Simulation summary

## wurtzite GaN (P63mc), Sc on Ga's site next to a vacancy of N, charge +2, spin 1/2, about Cs symmetry, nucleus: Ga with 4 N at 1.93 to 2.04 Å, 5.13 Å from the atom with the most spin
PBEsol on HSE06 geometries results
remark: rough, as it's sensitive to the k-mesh; the isotropic part lacks core polarization
⁶⁹Ga isotropic hyperfine coupling: 25.4 MHz
anisotropic part (A∥ − a_iso)/2 of the ⁶⁹Ga hyperfine interaction: 1.61 MHz